Calculated properties

We ran r2SCAN+rVV10 on the chromium(110)/CrB-type vanadium monoboride (111) interface and found that its work of separation W_sep is 4.97 J/m^2, its metal–substrate work of adhesion Wa (not exceeding 2σ_metal) is 4.97 J/m^2, its Young–Dupré contact angle is 54 deg and its interfacial spacing d is 1.76 Å. We ran r2SCAN+rVV10 on R-3m PdCoO2(01-12) on P-3m1 TiSe2(0001) and found that its work of separation W_sep is 0.74 J/m^2, its minimum distance across the interface d_min is 2.56 Å and its contact potential is -0.50 eV. We ran r2SCAN+rVV10 on iron platinum (101) grown on zinc metasilicate (100) (remark: this method failed a lab check: work of separation) and found that its work of separation W_sep is 1.69 J/m^2. When the hafnium(0001)/anti-CdI2-type tantalum hemicarbide (01−11) interface is calculated with r2SCAN+rVV10, the work of separation W_sep is 4.24 J/m^2, the metal–substrate work of adhesion Wa (not exceeding 2σ_metal) is 4.24 J/m^2, the Young–Dupré contact angle is 17 deg and the interfacial spacing d is 2.28 Å. When P-6m2 WC(10-10) on P42/nmc ZrO2(001) is calculated with r2SCAN+rVV10 (remark: this method failed a lab check: work of separation), the work of separation W_sep is 1.16 J/m^2. We ran r2SCAN+rVV10 on P63/m Ti3Se4(10-10) on P6/mmm Li3N(10-10) (remark: this method failed a lab check: work of separation) and found that its work of separation W_sep is 1.88 J/m^2. When tricalcium tungstate (10-1) grown on germanium nitride (10-10) is calculated with r2SCAN+rVV10, the work of separation W_sep is 2.12 J/m^2, the minimum distance across the interface d_min is 1.82 Å and the interface dipole barrier is -1.35 eV. When nickel fluoride (101) grown on germanium selenide (100) is calculated with r2SCAN+rVV10, the work of separation W_sep is 0.37 J/m^2, the minimum distance across the interface d_min is 2.59 Å and the interface dipole barrier is 0.28 eV. When barium magnesium fluoride (010) grown on cobalt sulfarsenide (120) is calculated with r2SCAN+rVV10, the work of separation W_sep is 0.35 J/m^2, the minimum distance across the interface d_min is 2.11 Å and the interface dipole barrier is -0.35 eV. When P63/mmc NiAs(10-10) on P212121 BaSiO3(001) is calculated with r2SCAN+rVV10 (remark: this method failed a lab check: work of separation), the work of separation W_sep is 0.42 J/m^2. When cubic germanium telluride (110) grown on zinc telluride (110) is calculated with r2SCAN+rVV10, the work of separation W_sep is 0.61 J/m^2, the minimum distance across the interface d_min is 2.73 Å and the interface dipole barrier is -0.16 eV. We ran r2SCAN+rVV10 on barium hexafluorotitanate (11-20) grown on GST(0001) and found that its work of separation W_sep is 0.19 J/m^2, its minimum distance across the interface d_min is 3.07 Å and its interface dipole barrier is 0.08 eV. We ran r2SCAN+rVV10 on strontium metaantimonate (11-20) grown on zirconium triselenide (001) and found that its work of separation W_sep is 0.29 J/m^2, its minimum distance across the interface d_min is 2.93 Å and its interface dipole barrier is 0.60 eV. We ran r2SCAN+rVV10 on TiGa3(001) grown on Sr3Sn2O7(100) (remark: this method failed a lab check: work of separation) and found that its work of separation W_sep is 0.95 J/m^2. We ran r2SCAN+rVV10 on lanthanum zirconate (110) grown on copper aluminum diselenide (110) and found that its work of separation W_sep is 0.86 J/m^2, its minimum distance across the interface d_min is 1.74 Å and its interface dipole barrier is -1.59 eV. We ran r2SCAN+rVV10 on P21/c MoO2(100) on P63/mmc InGaO3(0001) (remark: this method failed a lab check: work of separation) and found that its work of separation W_sep is 1.52 J/m^2.